Simulation summary

Hf2TiCrN4 (P2/m) was studied in r2SCAN, where its average volume per atom equals 10.4 Å³ per atom.